First-principles data

- OH⁻ attack on a Ge(SiH₃)(OH)₂-SiH₃ cluster representing SiGe with Ge–Si bond rupture in aqueous medium, 6 extra explicit H2O, [etchant] = 1 M, associative pathway: B3LYP-D4/C-PCM (remark: this method missed its lab check; ωB97M-V's barriers for Ge and SiGe are far above those from measured etch rates) free energy rise between the two structures that determine the ωB97M-V barrier (25 °C) 74.3 kJ/mol
- beta-Ga₂O₃ (C2/m), nearest-neighbor F_O–Li_Ga pair, charge +2, spin 3/2, on the Ga site with 4 O at a mean 1.84 Å and the O site with 4 Ga at a mean 2.01 Å, about Cs symmetry, nucleus: O with 3 Ga at 1.86 to 1.97 Å, 4.91 Å from the atom with the most spin, mean of 2 alike: r²SCAN on HSE06 geometries (remark: the ground state is unsure; in a test radical the isotropic part was over 25% off the all-electron value) ¹⁷O hyperfine coupling (A_xx + A_yy + A_zz)/3 -14.6 MHz, ¹⁷O dipolar hyperfine coupling T (A∥ = a_iso + 2T) -9.49 MHz
- bare TiN(100), band of the umbrella of CH3 bonded to Si (3 modes per cell) at the reacting site after the step SiMe3Cl → SiMe3* + Cl*, in-plane cell area of 1.2 nm²: r²SCAN+rVV10 (remark: not checked against measurements; the product may have lower forms) infrared band strength per cell for out-of-plane polarisation 14 km/mol
- rutile GeO₂, nearest-neighbor As_Ge–Va_Ge pair, charge -2, spin 1/2, about C1 symmetry, nucleus: Ge with 6 O at 1.74 to 1.97 Å, 1.91 Å from the atom with the most spin: r²SCAN on HSE06 geometries ⁷³Ge quadrupolar coupling constant 33.6 MHz, site spin magnetisation (Voronoi-cell integration) -0.009 electrons
- Si(100)-(2×1):Br (one Br on each dimer atom) with 5.1 Br per nm² replaced by F, surface area of 1.18 nm² per cell: r²SCAN+rVV10 average Bader charge, before surface modification, on surface Si atoms that receive 1 added F 0.64 e, ⟨q_Bader⟩ after modification, surface Si coordinated by 1 added F 0.90 e, d_bb(Si–Si), mean over intact back bonds, before modification, surface Si bonded to 1 added F 2.375 Å, mean d(Si–Si) of intact back bonds, post-modification, surface Si with 1 added F 2.378 Å
- zinc-blende CdS, substitutional vanadium impurity at the cadmium site: r²SCAN with HSE06 band edges (remark: a charge may not be stable; such peaks were too low in GaN; this method missed its lab check on levels) luminescence peak if a centre of charge +2 captures an electron radiatively 1.52 eV
- molybdenum (211) surface, bare before adsorption, with 8.3 × 10¹⁴ N atoms/cm² adsorbed, surface area of 0.97 nm² per cell: r²SCAN+rVV10 (remark: a rebuilt layer, which a real surface needn't reach; r2SCAN+rVV10's magnetism here may be an artefact) average Bader charge, before surface modification, on surface Mo atoms that receive 2 added N -0.10 e, ⟨q_Bader⟩ after modification, surface Mo coordinated by 2 added N 0.72 e, d_bb(Mo–Mo), mean over intact back bonds, before modification, surface Mo bonded to 2 added N 2.664 Å, mean d(Mo–Mo) of intact back bonds, post-modification, surface Mo with 2 added N 2.785 Å
- MgO (Fm3̄m), nearest-neighbor Sc_Mg–Va_O pair, charge 0, spin 1/2, about C2v symmetry, nucleus: Mg with 5 O at 2.07 to 2.13 Å, 2.94 Å from the atom with the most spin, mean of 2 alike: hybrid DFT (HSE06) (remark: the isotropic part lacks core polarization) ²⁵Mg HFC principal component A_ii (smallest in magnitude) 2.12 MHz, ²⁵Mg principal hyperfine coupling constant of intermediate magnitude 2.41 MHz, largest-magnitude principal value of the ²⁵Mg hyperfine tensor 2.96 MHz
- an N vacancy with added 2 H near the interface of Si3N4 on Si(001), 3.7 Å into the amorphous Si3N4 from interface 1: DFT (r2SCAN) (remark: one site in one model; the defect moves or rebonds away from this site; not checked against measurements) binding energy (positive if bound) relative to 2 separate atoms of interstitial H 4.3 Å into the amorphous Si3N4 (Fermi level at the CBM of Si) 1.52 eV
- oxygen vacancy near the a-Al₂O₃/a-InGaZnO₄ interface, at a depth of 0.4 Å in amorphous Al₂O₃ from interface 2: HISS (remark: one site in one model; a metastable level in HSE06; includes a wider rearrangement of the stack; the same calculation in HSE06 missed its lab check) (+1/0) charge transition level above the a-InGaZnO₄ VBM 2.84 eV
- fluorinated α-Al2O3(0001), with 10.2 F per nm², reaction AlBr2* + F* + SiBr4(g) → AlBr3* + SiFBr3(g) at a top Al atom (originally bonded to 3 F and 3 O), in a rebuilt form of the surface, 1.37 nm² cell: HSE06-D3(BJ)//r²SCAN+rVV10 (remark: not checked against measurements; a state may be metastable; the surface has many rebuilt forms, and lower ones may exist) reaction energy of the ligand's uptake 0.04 eV
- O vacancy with 2 N in place of 2 O beside it near the interface of amorphous Al2O3 on β-Ga2O3(-201), depth 1.1 Å in β-Ga₂O₃ (from interface 1): hybrid DFT (HSE06) (remark: one site in one model; this method missed its lab check) Fermi-level position of the 0/-2 charge-state crossover above the β-Ga₂O₃ VBM 3.25 eV
- Ga-Zn-O in the amorphous phase (Ga:Zn at. ratio 1:1), Zn atom (bonded to 5 O; 3.96 Å from the defect) at an O vacancy holding one H (charge -1; as H on metal; the missing O was bonded to 1 Ga and 3 Zn; nearest metals Zn at 1.7 Å, Ga at 1.7 Å, Zn at 1.8 Å, Zn at 2.1 Å and Zn at 3.7 Å): DFT (r2SCAN) (remark: such values missed their lab check; a learned potential made the glass; it may ionize in a larger cell; metals trap two of the electrons) QCC C_Q for Zn-67 -21.8 MHz, quadrupolar asymmetry 0.86
- N loss from TaNBr₄* to give TaBr₄* and N* on N-terminated ε-TaN(101̄1): rev-vdW-DF2 (remark: a lower path, on which other bonds change too, may exist) r(Ta···N) of the scissile bond in the transition structure 3.38 Å, abs(ν_imag) at the TS, rigid slab 151 cm⁻¹, q_Bader(ads) at the TS -1.71 e, change in forward activation energy on including zero-point energy -0.03 eV
- InSb (F-43m) with Bi on 6.25% of the Sb sites (9.0×10²⁰ cm⁻³), periodic array of neutral dopants, at the undoped r2SCAN+rVV10 lattice, no spin-orbit coupling: HSE06 on r²SCAN geometries (remark: this method missed its lab check) calculated E_g(doped) − E_g(undoped), taken between host-like band edges -0.084 eV
- α-quartz SiO2 (P3221), Al on Si's site next to Hf on Si's site, charge 0, C1 symmetry: RPBE at r²SCAN's lattice average distance between the defect Al atom and 4 neighboring O atoms 1.747 Å
- wurtzite AlN (P63mc), interstitial Fe, charge +3, 1 unpaired electron, no free-carrier scattering, 1e20 defects/cm³: r²SCAN + T-matrix and Boltzmann transport (remark: this method missed its lab check on dopants that give free carriers; the defect's scattering is probably a little low; leaves out scattering by the defect's spin or reorientation) lattice thermal conductivity perpendicular to the c axis at 300 K 158 W/(m·K), c-axis lattice thermal conductivity κ_L at 300 K 144 W/(m·K)
- aqueous cleavage of the Si-O bond of Si(NH2)(OH)2-OSiH3 (a cluster model of silicon oxynitride) by HO2⁻ (keeping its O-O bond), 3 additional explicit water molecules, 1 M etchant, associative pathway, not the lowest path found: PBE0-D3(BJ)/SMD//B3LYP-D4 (remark: this method missed its lab check) ΔG‡(25 °C, largest rise from reactants or any earlier minimum) 61.0 kJ/mol
- interstitial H in amorphous In-Si oxide (In:Si = 14:1), Fermi level at the conduction band minimum, against ½H2: hybrid DFT (HSE06) (remark: a learned potential made the glass; not checked against measurements; some of its traps are shallow in r2SCAN, and may ionise in a larger cell) standard deviation of the formation energy over sites, charge state -1 0.48 eV
- the reaction Ir(EtCp)(cod)* → Ir(cyclo[CCH2CH2CHCHCH2CH2CH])(EtCp)* + H* on Ir(100), cod: 1,5-cyclooctadiene: rev-vdW-DF2 r(C···H) of the scissile bond in the transition structure 1.57 Å, abs(ν_imag) at the TS, rigid slab 947 cm⁻¹, q_Bader(ads) at the TS 0.29 e, change in forward activation energy on including zero-point energy -0.19 eV
- Mg_Al at the Σ3 (111)[11̄0] STGB in CsCl-type RhAl, A = 0.61 nm² per solute: DFT (r2SCAN) (remark: not checked against measurements; the fracture surfaces are metastable) Rice-Wang change in work of separation per solute atom, solute at its most stable site on either fracture surface (negative if embrittling) -0.46 eV, change in ideal work of separation per area, solute in its most stable free-surface site on either side -0.12 J/m², E(solute at its most stable site on either fracture surface) − E(solute substituted in bulk RhAl) -0.36 eV
- Gd-doped polar orthorhombic HfO₂ (Pca2₁) with Gd on 12.5% of cation sites and charge-compensating vacancies on 3.12% of O sites, (001) layer, +2% biaxial strain, one quasi-random Hf₂₈Gd₄O₆₂ structure, lowest polarization-inversion path found with no constraint on the path, 32 formula units: DFT (PBEsol) (remark: not checked against measurements) ΔE_sw (switching barrier) 34.7 meV per formula unit
- ZrB₂ (P6/mmm), Agᵢ migration: optB86b-vdW on r²SCAN geometries (remark: not checked against measurements) true interstitial energy above the ground-state configuration on a host lattice site 3.67 eV
- hydroxylated m-ZrO₂(001) surface with 7.5 nm⁻² of bridging OH, reaction O-AlMe(OiPr)* + H2O → O-Al(OH)(OiPr)* + CH4 (co-reactant's ligand exchange; following O-H* + AlMe2(OiPr) → O-AlMe(OiPr)* + CH4; the grafted Al is bonded to two O and one OH of the surface), in-plane supercell area of 1.07 nm²: r²SCAN+rVV10 (remark: this method missed its lab check on barriers) ΔE‡ relative to the adsorbed reactants 0.85 eV, E(TS) − E(separated reactants) -0.19 eV, ΔE‡_rev (adsorbed products → TS) 1.07 eV
- amorphous In-Zn oxide (In:Zn = 1:5), Zn atom (bonded to 4 O; 3.60 Å from the defect) at an O vacancy (charge 0; the missing O was bonded to 1 In and 3 Zn; nearest metals Zn at 1.6 Å, Zn at 2.1 Å, Zn at 2.3 Å, In at 2.6 Å and Zn at 3.3 Å): DFT (r2SCAN) (remark: not checked against measurements; a learned potential made the glass; with the core hole its sign may differ) initial-state Zn 1s binding energy relative to the average for zinc in the defect-free film -0.01 eV, initial-state chemical shift of the Zn 1s XPS binding energy from the same atom's defect-free value 0.12 eV
- SiH(NMe2)3 adsorbed on Ge(100)-(2×1), with one OH and one H on each dimer, and every OH on the same side of the row, molecular adsorption, coverage 0.78 nm⁻²: ωB97M-V//r²SCAN+rVV10 (remark: not checked against measurements; at best metastable, as a reacted form is lower in r2SCAN+rVV10) adsorption energy, negative when adsorption is favourable -0.85 eV
- CH3CH2O adsorbed on Ru(0001) precovered with 1.9 (MeCp) per nm², 1.59 nm² cell: optB88-vdW//rev-vdW-DF2 (remark: the same calculation in rev-vdW-DF2 missed its lab check on clean surfaces; the clean surface's cell may differ in width) weakening of adsorption relative to the clean surface (positive if weaker) 0.05 eV
- low-density amorphous structure of InGaZnO₄ at 5.53 grams per cubic centimetre, O atom (neighbours Ga at 1.81 Å (which has 4 O), Zn at 2.11 Å (4 O), In at 2.24 Å (4 O), In at 2.49 Å (5 O); 2.14 Å from the defect) at an O vacancy (charge +2; the missing O was bonded to 2 In and 1 Ga; nearest metals In at 2.2 Å, Ga at 2.3 Å, In at 2.4 Å, In at 3.3 Å and Ga at 3.6 Å), spectral broadening 1 eV, measured ZnO peak used as the energy calibration standard: LAK with a full core hole on r²SCAN geometries (remark: such values missed their lab check; a learned potential made the glass) photon energy at which the O K-edge absorption cross section first reaches 0.25 Mb 531.82 eV, spectral centroid E_c of the oxygen K-edge absorption in the range 528 to 548 eV 538.15 eV, position of the 1st of 5 absorption peaks at the O K edge 533.1 eV, O K-edge absorption peak energy (2nd of 5 peaks) 534.7 eV, energy of the 3rd of 5 peaks in the O K-edge XAS spectrum 538.0 eV, 4th peak energy in O K-XANES (of 5 peaks) 543.2 eV
- bilayer of GaSe-type GaInS2 (S-Ga-In-S from the bottom) in AbbA CbbC stacking, stacking sequence read from the bottom up, capital letters denote anions: optB86b-vdW (remark: not checked against measurements) calculated bandgap 1.39 eV
- aqueous oxidation of the Si-Si bond of SiH(OSiH3)2-SiH3 (a cluster model of silicon's native oxide) by peracetic acid with HF, 3 additional explicit water molecules, 1 M preassociated etchant, stepwise oxidation: LC-ωPBE-D3(BJ)/SMD//B3LYP-D4 (remark: this method missed its lab check) ΔG‡(25 °C, largest rise from reactants or any earlier minimum) 109.9 kJ/mol, log10 of the pseudo-first-order Eyring rate constant per bond in s⁻¹ at 25 °C and 1 mol/L preassociated etchant -6.5
- GaN(10-10), with one OH on each top Ga and one H on each top N, etch step *Ga + *OH + HF(g) + NH3(g) → *Ga-F + H2O(g) + NH3(g) (HF turning OH into H2O, with NH3 as the proton's relay), 0.99 nm² cell: r²SCAN+rVV10 change in outward dipole moment per cell after the reaction step and removal of any gaseous product, relative to the surface before the step -0.14 e Å
- a single Ni adatom at a close-packed step of V(110): RPBE (remark: the same calculation in r2SCAN+rVV10 missed its lab check on barriers; the adatom is metastable, as it's lower once it enters or rearranges the surface) upper-terrace surface diffusion activation energy, hop mechanism 0.316 eV, edge-diffusion activation barrier at the lower step edge (hop mechanism) 0.326 eV, step-descent barrier by hopping, from the upper step edge 1.109 eV, ESB for a descending hop (descent transition state relative to terrace transition state) 0.940 eV, exchange barrier for interlayer transport down the step, measured from the upper-edge site 0.406 eV, Ehrlich–Schwoebel barrier for exchange (step-descent saddle energy minus terrace saddle energy) 0.237 eV